DFT results

With rVV10, we obtain for ZnN6 (P21/c) (+2% biaxial strain in the (001) plane) (remark: without LO-TO splitting) an ω$_{max}$(Γ) of 2168 cm^-1.